{"formula": "cubic perovskite TiPbO3", "case": "started as Pm-3m", "xc": "PBE", "remark": "doubtful: it includes the strain energy of another functional's geometry", "relative energy vs. the I4/m polymorph [meV per atom]": 41.48}